Computed values

r2SCAN+rVV10 shifted to the HSE06 gap gives Al2Si2O5(OH)4 (Cc) a photon energy at which the direct absorption coefficient reaches 1 μm⁻¹ of 7.36 eV, a calculated excess of the optical onset over the energy gap of 0.20 eV, a photon energy at which the direct absorption coefficient reaches 10 μm⁻¹ of 9.19 eV, a direct absorption coefficient at 589 nm of 0.00 per μm and a η_max of an ideal 0.5 μm thick solar cell (direct transitions only) of 0.0 %.

r2SCAN shifted to the HSE06 gap gives SrCa(O2)2 (C2/m) a photon energy at which the direct absorption coefficient reaches 1 μm⁻¹ of 4.59 eV, a calculated excess of the optical onset over the energy gap of 0.19 eV, a photon energy at which the direct absorption coefficient reaches 10 μm⁻¹ of 6.33 eV, a direct absorption coefficient at 589 nm of 0.00 per μm and a η_max of an ideal 0.5 μm thick solar cell (direct transitions only) of 0.0 %.

r2SCAN+rVV10 shifted to the HSE06 gap predicts that the cesium cerium chloride Cs2CeCl8 (C2/m) has a photon energy at which the direct absorption coefficient reaches 1 μm⁻¹ of 3.32 eV, a calculated excess of the optical onset over the energy gap of 0.14 eV, a photon energy at which the direct absorption coefficient reaches 10 μm⁻¹ of 3.71 eV, a direct absorption coefficient at 589 nm of 0.00 per μm and a η_max of an ideal 0.5 μm thick solar cell (direct transitions only) of 2.1 %.

r2SCAN+rVV10 shifted to the HSE06 gap gives the thallium lead bromide TlPb2Br5 (I4/mcm) a photon energy at which the direct absorption coefficient reaches 1 μm⁻¹ of 3.77 eV, a calculated excess of the optical onset over the energy gap of 0.05 eV, a photon energy at which the direct absorption coefficient reaches 10 μm⁻¹ of 3.98 eV, a direct absorption coefficient at 589 nm of 0.00 per μm and a η_max of an ideal 0.5 μm thick solar cell (direct transitions only) of 0.3 %.

r2SCAN+rVV10 shifted to the HSE06 gap predicts that CsLaSeS (R3m) has a photon energy at which the direct absorption coefficient reaches 1 μm⁻¹ of 3.35 eV, a calculated excess of the optical onset over the energy gap of 0.32 eV, a photon energy at which the direct absorption coefficient reaches 10 μm⁻¹ of 3.52 eV, a direct absorption coefficient at 589 nm of 0.00 per μm and a η_max of an ideal 0.5 μm thick solar cell (direct transitions only) of 1.7 %.

r2SCAN+U shifted to the HSE06 gap predicts that BaCoSbO5 (C2/c) has a photon energy at which the direct absorption coefficient reaches 1 μm⁻¹ of 3.18 eV, a calculated excess of the optical onset over the energy gap of 0.24 eV, a photon energy at which the direct absorption coefficient reaches 10 μm⁻¹ of 3.55 eV, a direct absorption coefficient at 589 nm of 0.00 per μm and a η_max of an ideal 0.5 μm thick solar cell (direct transitions only) of 3.1 %.

r2SCAN+U shifted to the HSE06 gap predicts that the sodium cerium nickel fluoride Na2CeNiF8 (P-1) has a photon energy at which the direct absorption coefficient reaches 1 μm⁻¹ of 3.17 eV, a calculated excess of the optical onset over the energy gap of 0.18 eV, a photon energy at which the direct absorption coefficient reaches 10 μm⁻¹ of 4.44 eV, a direct absorption coefficient at 589 nm of 0.00 per μm and a η_max of an ideal 0.5 μm thick solar cell (direct transitions only) of 2.8 %.

r2SCAN+rVV10 shifted to the HSE06 gap gives C2H18CdN2O12S2 (P-1) a photon energy at which the direct absorption coefficient reaches 1 μm⁻¹ of 7.33 eV, a calculated excess of the optical onset over the energy gap of 0.62 eV, a photon energy at which the direct absorption coefficient reaches 10 μm⁻¹ of 8.57 eV, a direct absorption coefficient at 589 nm of 0.00 per μm and a η_max of an ideal 0.5 μm thick solar cell (direct transitions only) of 0.0 %.

r2SCAN shifted to the HSE06 gap + SOC predicts that the lithium lead hafnium fluoride Li2PbHfF8 (I-4) has a photon energy at which the direct absorption coefficient reaches 1 μm⁻¹ of 6.63 eV, a calculated excess of the optical onset over the energy gap of 0.05 eV, a photon energy at which the direct absorption coefficient reaches 10 μm⁻¹ of 6.63 eV, a direct absorption coefficient at 589 nm of 0.00 per μm and a η_max of an ideal 0.5 μm thick solar cell (direct transitions only) of 0.0 %.

r2SCAN shifted to the HSE06 gap predicts that α-PbBiVO5 has a photon energy at which the direct absorption coefficient reaches 1 μm⁻¹ of 4.10 eV, a calculated excess of the optical onset over the energy gap of 0.10 eV, a photon energy at which the direct absorption coefficient reaches 10 μm⁻¹ of 4.28 eV, a direct absorption coefficient at 589 nm of 0.00 per μm and a η_max of an ideal 0.5 μm thick solar cell (direct transitions only) of 0.0 %.

r2SCAN+U shifted to the HSE06 gap predicts that MgCrSi2O6 (P21/c) has a photon energy at which the direct absorption coefficient reaches 1 μm⁻¹ of 3.34 eV, a calculated excess of the optical onset over the energy gap of 0.07 eV, a photon energy at which the direct absorption coefficient reaches 10 μm⁻¹ of 6.55 eV, a direct absorption coefficient at 589 nm of 0.00 per μm and a η_max of an ideal 0.5 μm thick solar cell (direct transitions only) of 1.1 %.

r2SCAN shifted to the HSE06 gap predicts that the bismuth aluminum oxide BiAlO3 (R3m) has a photon energy at which the direct absorption coefficient reaches 1 μm⁻¹ of 4.16 eV, a calculated excess of the optical onset over the energy gap of 0.12 eV, a photon energy at which the direct absorption coefficient reaches 10 μm⁻¹ of 4.63 eV, a direct absorption coefficient at 589 nm of 0.00 per μm and a η_max of an ideal 0.5 μm thick solar cell (direct transitions only) of 0.0 %.